Simulation summary

crystal & case & functional & remark & result \\
\hline
Si dangling bond back-bonded to two Si and one O near the Al$_2$O$_3$/Si(001) interface & 0.6 Å into the silicon from its lower (001) interface with Al$_2$O$_3$ (interface 2) & TASK & one site in one model; shallow levels aren't counted & energetically favored charge state with E$_F$ at the VBM of silicon 1 e; equilibrium charge state at E$_F$ = E$_C$ in Si -1 e \\
InGaZnO$_4$ in the amorphous state & O atom (neighbours Zn at 1.84 Å (which has 4 O), Ga at 1.91 Å (5 O), In at 2.15 Å (6 O)), pristine structure from quench run 1, 1 eV line broadening, absolute energy scale set by the measured peak of ZnO & r²SCAN with a full core hole & such values missed their lab check; a learned potential made the glass & O K-edge onset energy (σ = 0.25 Mb) 531.78 eV; centroid energy of the O K-edge absorption spectrum between 528 and 548 eV 538.60 eV; position of the 1st of 4 absorption peaks at the O K edge 534.1 eV; O K-edge XAS peak position (peak 2 of 4) 535.7 eV; O K-edge XAS peak energy E$_{peak}$ (3rd of 4) 537.5 eV; position of the 4th of 4 absorption peaks at the O K edge 539.3 eV \\
a-HfO$_2$ (6.7 OH/nm²) & reaction O-H* + SiMe2(nBu)(NMe2) → O-SiMe2(nBu)* + HNMe2 (SiMe2(nBu)(NMe2) = butyl(dimethylamino)dimethylsilane), A = 1.19 nm², P = 10 Pa & transition-state theory on rev-vdW-DF2//r²SCAN+rVV10 & this method missed its lab check on sticking probabilities; crowded by its periodic images; one patch of a glass that a learned potential made & log10 of the net turnover frequency in s⁻¹ at 150 °C, neglecting competing reactions -3.9; log10 of the net turnover frequency in s⁻¹ at 250 °C, neglecting competing reactions -4.0; log10 of the net turnover frequency in s⁻¹ at 350 °C, neglecting competing reactions -4.1; log10 of the net turnover frequency in s⁻¹ at 450 °C, neglecting competing reactions -4.1 \\
an O dangling bond (backed by one Si) near the interface of SiO2 on Si(001) & 3.8 Å into the amorphous SiO2 from interface 1, total charge 0, reaction: O-H + H′2 → O-H′ + HH′ & RPBE + transition-state theory with a kT/h prefactor & one path at one site in one model; the same calculation in HSE06 missed its lab check & log10 of the backward rate constant in s⁻¹, including ZPE correction, at 125 °C -22.0; log10 of the backward rate constant in s⁻¹, including ZPE correction, at 400 °C -7.5 \\
Pt substituting for Te in free-standing monolayer 2H-MoTe$_2$ & - & HSE06 & the defect holds the carrier little better than the perfect sheet does; such values missed their lab check & (−/2−) level relative to the valence band maximum 1.86 eV; (−/2−) level's depth below the conduction band minimum -0.29 eV; absolute (-1/-2) transition level (vacuum level = 0) -3.35 eV \\
the gas-phase dissociative ionization e⁻ + CH2Br2 → CH2Br⁺ + Br + 2 e⁻ & - & ωB97M-V//ωB97X-D3(BJ) & - & 0 K thermochemical threshold energy 11.25 eV \\
HfCp(NMe2)3 adsorbed on a free monolayer of WSe2 & molecularly adsorbed at 0.66 per nm² & ωB97M-V//r²SCAN+rVV10 & not checked against measurements & energy of adsorption, negative when adsorption is favorable -0.92 eV \\
gas-phase dissociative electron attachment e⁻ + mmp → CH3OCH2C(O)CH3⁻ + CH3 & parent molecule: 1-methoxy-2-methyl-2-propoxyl radical & PBE0-D3(BJ)//ωB97X-D3(BJ) & not checked against measurements & 0 K thermochemical threshold energy 0.89 eV \\